| compound | space group | system | method | remark | result |
|---|---|---|---|---|---|
| gaseous CuClBr | - | name: bromochlorocopper | r²SCAN-D4//ωB97X-D3(BJ) | the double hybrid and the other functionals disagree | adiabatic electron affinity EA_ad 3.72 eV |
| TiSi (titanium monosilicide) | Pnma, #62 | Ir incorporated on the Ti sublattice | r2SCAN | not checked against measurements | heat of solution of iridium (references: bulk Ir and bulk Ti) 1.82 eV |
| C diffusing along the (11-21)[1-100] STGB of hcp Ru | - | - | r2SCAN | this method missed its lab check | Q along [1-100] (formation + migration) 1.09 eV; Q along [11-2-6] (formation + migration) 1.09 eV; change in diffusion activation energy from bulk to boundary (direction of lowest activation energy) -0.37 eV; activation energy of the triple product sδD_gb minus that of bulk diffusion (easiest direction) -0.70 eV |
| the gas-phase oxidative addition NbHCp2 + N2H4 → NbH(NH2)2Cp2 | - | - | ωB97X-D3(BJ) | - | charge on the niobium centre in the product by Hirshfeld partitioning 0.65 e |
| in-diffusion of N at ferromagnetic Ni(111) | - | 2.1 × 10¹⁴ N atoms/cm², from the preferred adsorption site to the preferred site up to 2.15 Å below the surface | rev-vdW-DF2 + harmonic transition-state theory | this method missed its lab check | lg(k/s⁻¹) at 200 °C 1.5; lg(k/s⁻¹) at 300 °C 3.5; lg(k/s⁻¹) at 400 °C 4.9 |
| diamond cubic silicon | Fd-3m, #227 | substitutional Se neighboring substitutional Pt, charge 0, spin 1, about C3v symmetry, nucleus: Si with 4 Si at 2.36 Å, 7.7 Å from the atom with the most spin, mean of 6 alike | DD-PBE0 on HSE06 geometries | the ground state is unsure; sensitive to the k-mesh | Voronoi spin population of the atom 0.014 electrons |
| Mn segregated to the coincidence interface between Ru(0001) and N-terminated TaN(0001) in the WC structure | - | substitutional at the Ru site under greatest compression, 1.01 nm² per solute, 16:13 supercell matching, rotation 13.9°, in-plane strain in TaN of 2.2% and 2.2% | r2SCAN | not checked against measurements; an idealized interface, with no sites tried inside the TaN | ΔE_seg (bulk Ru substitutional reference, negative = exothermic segregation) -0.98 eV |
| aminated m-HfO2(001) with 3.8 bridging NH2/nm² and 3.8 bridging OH/nm² | - | N atom (bonded to 3 H, and to Hf of the surface; donating an H bond to O) of intact adsorbed NH3, θ = 0.95 nm⁻² | r²SCAN on r²SCAN+rVV10 geometries | the surface is metastable, as it has a lower form | Q_Bader of N (ground state) -1.29 e; q_Bader(N) with the core hole (hole charge included) -1.32 e; adsorbate Bader electron gain in the core-hole state (overstates charge transfer) 0.18 |
| amorphous oxide of Ga and Zn in the atomic ratio 1:1 | - | O atom (bonded to 2 Ga and 1 Zn; 3.55 Å from the defect) at interstitial H (charge -1; as a hydroxyl; nearest metals Zn at 2.2 Å, Ga at 2.5 Å, Zn at 2.5 Å, Zn at 2.7 Å and Ga at 3.0 Å) | r2SCAN | such values missed their lab check; a learned potential made the glass; metals trap two of the electrons | NQCC C_Q for ¹⁷O 5.44 MHz; electric-field-gradient (EFG) asymmetry η 0.41 |
| formation of Ir(CO)3* and CH2CHCH2* from Ir(CH2CHCH2)(CO)3* on iridium (111) precovered with CO at an areal density of 5.6 × 10¹⁴ cm⁻² | - | supercell area of 1.61 nm² | optB88-vdW//rev-vdW-DF2 | the same calculation in rev-vdW-DF2 missed its lab check on clean surfaces' barriers; the barrier may be far too high, as the path may not begin at the reactant's lowest pose | ETS − E(gas-phase reactant) -2.03 eV; transition-state energy relative to that on the clean surface, both referenced to the gas phase 1.12 eV |
| amorphous oxide of In and Zn in the atomic ratio 1:1 | - | 10 non-hydroxyl O atoms (those within 4 Å of the defect) at interstitial H (charge +1; as a hydroxyl; nearest metals In at 2.6 Å, In at 2.6 Å, In at 2.8 Å, Zn at 2.9 Å and Zn at 3.1 Å) | r2SCAN | not checked against measurements; a learned potential made the glass; without the cell's charged background, about 0.2 eV higher per unit of positive charge | average defect-induced change in the initial-state O 1s binding energy of the same atoms 0.08 eV |
| CH3CHCH2NCH3 adsorbed on Al/Cu-terminated θ-CuAl2(101) | - | - | optB88-vdW//rev-vdW-DF2 | the same calculation in rev-vdW-DF2 missed its lab check; the surface itself rearranges | formation energy taking CH4(g), NH3(g) and H2(g) as reference states 2.62 eV |